Computed values

Bi2In3Au9Sb [#146], at 4 GPa | r²SCAN | ΔV/V: -4.514 %
Bi2MnSr [#119], at 6 GPa | PBEsol | ΔV/V: -11.54 %
Rh3Mn2Ge [#164], at 6 GPa | PBEsol | ΔV/V: -2.555 %
germanium carbide (GeC) [#156], at 5 GPa | r²SCAN | ΔV/V: -2.481 %
tetragonal pentamolybdenum trisilicide [#140], at 4 GPa | r²SCAN | ΔV/V: -1.503 %
C7H8Se [#4], at 1 GPa | r2SCAN+D3(BJ) | ΔV/V: -7.920 %
Al5CoRu5Nb [#119], at 3 GPa | r²SCAN | ΔV/V: -1.303 %
AgLi2F3 [#164], at 4.5 GPa | HSE06 | ΔV/V: -5.532 %
ZnCd3S3Te [#156], at 4 GPa | HSE06 | ΔV/V: -6.343 %
Cu2CsP [#141], at 0.5 GPa | HSE06 | ΔV/V: -1.435 %
Mn2Fe3Al4 [P-3m1], at 4 GPa | PBEsol | ΔV/V: -2.307 %
Pd5Ti3 [#123], at 5 GPa | r²SCAN | ΔV/V: -2.630 %
NiBa2P2 [#139], at 1 GPa | r²SCAN | ΔV/V: -2.836 %
NS2 [P42nm], at 2 GPa | r2SCAN+D3(BJ) | ΔV/V: -9.586 %
GeSnSTe [#123], at 6 GPa | r²SCAN | ΔV/V: -8.919 %
Al4IrRh3 [#123], at 2.5 GPa | r²SCAN | ΔV/V: -1.088 %
Al2CuCo3 [#156], at 1.5 GPa | PBEsol | ΔV/V: -0.893 %
tungsten diselenide (WSe2) [#187], at 1 GPa | r2SCAN+rVV10 | ΔV/V: -2.405 %
BiLa4S7 [#115], at 2 GPa | r²SCAN | ΔV/V: -2.628 %
La2Pd2Tl [P4/mbm], at 3 GPa | r²SCAN | ΔV/V: -3.647 %
Zn3Au5 [#123], at 10 GPa | r²SCAN | ΔV/V: -6.001 %
Sc3GeN2 [P63/mmc], at 3 GPa | r²SCAN | ΔV/V: -1.921 %
Ag7Cu2 [#162], at 3 GPa | r²SCAN | ΔV/V: -2.497 %
Ga5IrNb [#123], at 5 GPa | r²SCAN | ΔV/V: -3.310 %
InPd6V [#123], at 2.5 GPa | r²SCAN | ΔV/V: -1.397 %
Fe6C3N2 [R-3m], at 2 GPa | r²SCAN | ΔV/V: -0.875 %
Rh8V [#139], at 3 GPa | r²SCAN | ΔV/V: -1.053 %
ZrNiGeAs [#129], at 4 GPa | PBEsol | ΔV/V: -2.611 %
Cu2AgMn [#166], at 10 GPa | r²SCAN | ΔV/V: -6.668 %
HgCdSe2 [#123], at 1.5 GPa | r²SCAN | ΔV/V: -2.155 %
Mg4CuGa [I422], at 4 GPa | r²SCAN | ΔV/V: -5.974 %
InCuSc2O5 [#156], at 3 GPa | r²SCAN | ΔV/V: -4.545 %